Calculated properties

compound	symmetry	case	method	result
orthorhombic Pd4SbAs	Cmc21	121Sb nuclear gamma resonance (NGR) spectrum	r2SCAN meta-GGA	Sb Mössbauer isomer shift with respect to InSb 1.37 mm/s; signed quadrupole coupling constant (QCC) of Sb -6.44 mm/s; antimony electric field gradient (Vzz) 14.7 ×10²¹ V/m²; quadrupole asymmetry parameter for antimony 0.15
tetragonal Pd7Bi2SbAs2	I4/mmm	121Sb nuclear gamma resonance (NGR) spectrum	r2SCAN meta-GGA	Sb Mössbauer isomer shift with respect to InSb 0.47 mm/s; signed quadrupole coupling constant (QCC) of Sb -4.94 mm/s; antimony electric field gradient (Vzz) 11.3 ×10²¹ V/m²; quadrupole asymmetry parameter for antimony 0.01
orthorhombic Cu2SbAs	Amm2	121Sb nuclear gamma resonance (NGR) spectrum	r2SCAN meta-GGA	Sb Mössbauer isomer shift with respect to InSb -1.19 mm/s; signed quadrupole coupling constant (QCC) of Sb 11.83 mm/s; antimony electric field gradient (Vzz) -27.0 ×10²¹ V/m²; quadrupole asymmetry parameter for antimony 0.22
trigonal Rb2Sn2SbAs	P3m1	121Sb nuclear gamma resonance (NGR) spectrum	r2SCAN+rVV10	Sb Mössbauer isomer shift with respect to InSb -0.14 mm/s; signed quadrupole coupling constant (QCC) of Sb 4.47 mm/s; antimony electric field gradient (Vzz) -10.2 ×10²¹ V/m²; quadrupole asymmetry parameter for antimony 0.00
RbLiSb2Se4	Cmcm	121Sb Mössbauer spectrum	r2SCAN+rVV10	Sb Mössbauer isomer shift with respect to InSb -7.47 mm/s; signed quadrupole coupling constant (QCC) of Sb -0.68 mm/s; antimony electric field gradient (Vzz) 1.54 ×10²¹ V/m²; quadrupole asymmetry parameter for antimony 0.78
orthorhombic Ho5PdSb2	Pnma	121Sb nuclear gamma resonance (NGR) spectrum	r2SCAN+rVV10	Sb Mössbauer isomer shift with respect to InSb 1.80 mm/s; signed quadrupole coupling constant (QCC) of Sb 2.45 mm/s; antimony electric field gradient (Vzz) -5.59 ×10²¹ V/m²; quadrupole asymmetry parameter for antimony 0.80
half-Heusler YPtSb	-	121Sb nuclear gamma resonance (NGR) spectrum	r2SCAN meta-GGA	Sb Mössbauer isomer shift with respect to InSb 1.49 mm/s; signed quadrupole coupling constant (QCC) of Sb 0.00 mm/s
hexagonal Cs4Rb2SbAs	P-6m2	121Sb nuclear gamma resonance (NGR) spectrum	r2SCAN+rVV10	Sb Mössbauer isomer shift with respect to InSb 0.85 mm/s; signed quadrupole coupling constant (QCC) of Sb -1.12 mm/s; antimony electric field gradient (Vzz) 2.56 ×10²¹ V/m²; quadrupole asymmetry parameter for antimony 0.00
monoclinic SbNS2Cl8	P21/c	121Sb nuclear gamma resonance (NGR) spectrum	r2SCAN+rVV10	Sb Mössbauer isomer shift with respect to InSb 4.71 mm/s; signed quadrupole coupling constant (QCC) of Sb 0.21 mm/s; antimony electric field gradient (Vzz) -0.48 ×10²¹ V/m²; quadrupole asymmetry parameter for antimony 0.77
triclinic SbO2H5F6	P-1	121Sb nuclear gamma resonance (NGR) spectrum	r2SCAN+rVV10	Sb Mössbauer isomer shift with respect to InSb 10.05 mm/s; signed quadrupole coupling constant (QCC) of Sb -0.90 mm/s; antimony electric field gradient (Vzz) 2.06 ×10²¹ V/m²; quadrupole asymmetry parameter for antimony 0.55
orthorhombic CuSbF7	Imma	121Sb nuclear gamma resonance (NGR) spectrum	r2SCAN meta-GGA	Sb Mössbauer isomer shift with respect to InSb 9.73 mm/s; signed quadrupole coupling constant (QCC) of Sb 5.51 mm/s; antimony electric field gradient (Vzz) -12.6 ×10²¹ V/m²; quadrupole asymmetry parameter for antimony 0.27
monoclinic CaWSbO6	C2/c	121Sb nuclear gamma resonance (NGR) spectrum	r2SCAN meta-GGA	Sb Mössbauer isomer shift with respect to InSb 6.19 mm/s; signed quadrupole coupling constant (QCC) of Sb 3.81 mm/s; antimony electric field gradient (Vzz) -8.69 ×10²¹ V/m²; quadrupole asymmetry parameter for antimony 0.60